Calculated properties

At the r2SCAN level, Ru5Ir intermetallic (Cm) shows an imaginary part of the interband dielectric function at 0.5 eV of 46, an imaginary part of the interband dielectric function at 0.75 eV of 42, an imaginary part of the interband dielectric function at 1 eV of 44, an imaginary part of the interband dielectric function at 1.25 eV of 33, an imaginary part of the interband dielectric function at 1.5 eV of 39 and an imaginary part of the interband dielectric function at 2 eV of 53.

According to r2SCAN, α-PuSi2 has an imaginary part of the interband dielectric function at 0.5 eV of 62, an imaginary part of the interband dielectric function at 0.75 eV of 41, an imaginary part of the interband dielectric function at 1 eV of 35, an imaginary part of the interband dielectric function at 1.25 eV of 33, an imaginary part of the interband dielectric function at 1.5 eV of 33 and an imaginary part of the interband dielectric function at 2 eV of 24.

At the r2SCAN level, Y2AsSe (P4/mmm) shows an imaginary part of the interband dielectric function at 0.5 eV of 7.4, an imaginary part of the interband dielectric function at 0.75 eV of 4.3, an imaginary part of the interband dielectric function at 1 eV of 1.7, an imaginary part of the interband dielectric function at 1.25 eV of 0.88, an imaginary part of the interband dielectric function at 1.5 eV of 1.3 and an imaginary part of the interband dielectric function at 2 eV of 2.4.

According to r2SCAN, La4Pd2Ga5 (P2/m) has an imaginary part of the interband dielectric function at 0.5 eV of 85, an imaginary part of the interband dielectric function at 0.75 eV of 56, an imaginary part of the interband dielectric function at 1 eV of 42, an imaginary part of the interband dielectric function at 1.25 eV of 33, an imaginary part of the interband dielectric function at 1.5 eV of 25 and an imaginary part of the interband dielectric function at 2 eV of 17.

At the r2SCAN level, TiPt2Zn2 (C2/m) shows an imaginary part of the interband dielectric function at 0.5 eV of 33, an imaginary part of the interband dielectric function at 0.75 eV of 30, an imaginary part of the interband dielectric function at 1 eV of 27, an imaginary part of the interband dielectric function at 1.25 eV of 32, an imaginary part of the interband dielectric function at 1.5 eV of 32 and an imaginary part of the interband dielectric function at 2 eV of 25.

At the r2SCAN level, ThRu intermetallic (Cmcm) shows an imaginary part of the interband dielectric function at 0.5 eV of 81, an imaginary part of the interband dielectric function at 0.75 eV of 66, an imaginary part of the interband dielectric function at 1 eV of 50, an imaginary part of the interband dielectric function at 1.25 eV of 41, an imaginary part of the interband dielectric function at 1.5 eV of 34 and an imaginary part of the interband dielectric function at 2 eV of 27.

According to r2SCAN, CaRuIrGa2 intermetallic (P4/nmm) has an imaginary part of the interband dielectric function at 0.5 eV of 54, an imaginary part of the interband dielectric function at 0.75 eV of 49, an imaginary part of the interband dielectric function at 1 eV of 44, an imaginary part of the interband dielectric function at 1.25 eV of 39, an imaginary part of the interband dielectric function at 1.5 eV of 31 and an imaginary part of the interband dielectric function at 2 eV of 20.

According to r2SCAN, Y3Ni2Sn4 intermetallic (C2/m) has an imaginary part of the interband dielectric function at 3 eV of 13 and an imaginary part of the interband dielectric function at 5 eV of 10.

According to r2SCAN, CaMgPt intermetallic (Pnma) has an imaginary part of the interband dielectric function at 0.5 eV of 53, an imaginary part of the interband dielectric function at 0.75 eV of 29, an imaginary part of the interband dielectric function at 1 eV of 24, an imaginary part of the interband dielectric function at 1.25 eV of 26, an imaginary part of the interband dielectric function at 1.5 eV of 25 and an imaginary part of the interband dielectric function at 2 eV of 19.

At the r2SCAN level, the nickel gallium germanide Ni7Ga2Ge2 (P-6m2) shows an imaginary part of the interband dielectric function at 0.5 eV of 62, an imaginary part of the interband dielectric function at 0.75 eV of 51, an imaginary part of the interband dielectric function at 1 eV of 33, an imaginary part of the interband dielectric function at 1.25 eV of 29, an imaginary part of the interband dielectric function at 1.5 eV of 21 and an imaginary part of the interband dielectric function at 2 eV of 12.

According to r2SCAN, Y2PdZn3Ga4 (P-4m2) has an imaginary part of the interband dielectric function at 0.5 eV of 53, an imaginary part of the interband dielectric function at 0.75 eV of 38, an imaginary part of the interband dielectric function at 1 eV of 32, an imaginary part of the interband dielectric function at 1.25 eV of 24, an imaginary part of the interband dielectric function at 1.5 eV of 23 and an imaginary part of the interband dielectric function at 2 eV of 21.

At the r2SCAN level, Y2NiPt3Ge4 (P-4m2) shows an imaginary part of the interband dielectric function at 0.5 eV of 52, an imaginary part of the interband dielectric function at 0.75 eV of 31, an imaginary part of the interband dielectric function at 1 eV of 26, an imaginary part of the interband dielectric function at 1.25 eV of 20, an imaginary part of the interband dielectric function at 1.5 eV of 17 and an imaginary part of the interband dielectric function at 2 eV of 13.

At the r2SCAN level, the calcium zinc gallium germanide Ca2Zn4Ga3Ge (P-4m2) shows an imaginary part of the interband dielectric function at 0.5 eV of 48, an imaginary part of the interband dielectric function at 0.75 eV of 30, an imaginary part of the interband dielectric function at 1 eV of 19, an imaginary part of the interband dielectric function at 1.25 eV of 12, an imaginary part of the interband dielectric function at 1.5 eV of 19 and an imaginary part of the interband dielectric function at 2 eV of 17.

According to r2SCAN, SrSc4Ag5 (P4/mmm) has an imaginary part of the interband dielectric function at 3 eV of 7.9 and an imaginary part of the interband dielectric function at 5 eV of 4.8.

According to r2SCAN, NbAgIn2 intermetallic (P4/mmm) has an imaginary part of the interband dielectric function at 0.5 eV of 19, an imaginary part of the interband dielectric function at 0.75 eV of 16, an imaginary part of the interband dielectric function at 1 eV of 9.4, an imaginary part of the interband dielectric function at 1.25 eV of 14, an imaginary part of the interband dielectric function at 1.5 eV of 17 and an imaginary part of the interband dielectric function at 2 eV of 16.

According to r2SCAN, TiCo4Ga intermetallic (F-43m) has an imaginary part of the interband dielectric function at 3 eV of 19 and an imaginary part of the interband dielectric function at 5 eV of 8.5.